Computed values

Task: estimate the HISS result for cubic Cd6 Hf1 O8 (space group Fm-3m, No. 225).
Answer: elastic constant C44 58.21 GPa, Poisson's ratio (Hill average) 0.332, longitudinal speed of sound in a polycrystal 5.082 km/s, transverse speed of sound in a polycrystal 2.548 km/s and elastic Debye temperature 356.5 K